Computed values

* In-Ga-Zn oxide (amorphous, 1:3:6 metal atomic ratio), hydroxyl's O at interstitial H (charge +1): r2SCAN with half a core hole (remark: such values missed their lab check; a learned potential made the glass; some sites aren't minima in HSE06; some sites include a lasting rearrangement of the glass) 1σ scatter of the O K-edge XAS center-of-gravity shift over 15 sites 0.18 eV, 3-site average of the K-edge NEXAFS centroid shift for O bonded to 1 Ga and 1 Zn, with respect to the same atom in the defect-free cell 1.38 eV, 3-site average of the K-edge NEXAFS centroid shift for O bonded to 1 In and 2 Zn, with respect to the same atom in the defect-free cell 1.39 eV, shift of the centroid of the O K-edge absorption (relative to the same atom without the defect, mean over the 3 sites where it's bonded to 3 Zn) 1.29 eV
* In-Ga-Zn oxide (amorphous, 1:1:4 metal atomic ratio), hydroxyl's O at interstitial H (charge +1): r2SCAN with a full core hole (remark: such values missed their lab check; a learned potential made the glass; some sites include a lasting rearrangement of the glass) 1σ scatter of the O K-edge XAS center-of-gravity shift over 15 sites 0.26 eV, 3-site average of the K-edge NEXAFS centroid shift for O bonded to 1 Ga and 2 Zn, with respect to the same atom in the defect-free cell 0.99 eV, 4-site average of the K-edge NEXAFS centroid shift for O bonded to 1 In and 2 Zn, with respect to the same atom in the defect-free cell 1.09 eV, shift of the centroid of the O K-edge absorption (relative to the same atom without the defect, mean over the 3 sites where it's bonded to 3 Zn) 0.75 eV
* low-density a-InGaZnO4 (ρ = 4.75 g/cm³), hydroxyl's O at interstitial H (charge +1): r2SCAN with a full core hole (remark: such values missed their lab check; a learned potential made the glass; some sites include a lasting rearrangement of the glass) 1σ scatter of the O K-edge XAS center-of-gravity shift over 16 sites 0.23 eV, shift of the centroid of the O K-edge absorption (relative to the same atom without the defect, mean over the 3 sites where it's bonded to 2 In) 0.95 eV, 3-site average of the K-edge NEXAFS centroid shift for O bonded to 2 In and 1 Zn, with respect to the same atom in the defect-free cell 0.72 eV, 6-site average of the K-edge NEXAFS centroid shift for O bonded to 1 In and 2 Zn, with respect to the same atom in the defect-free cell 0.78 eV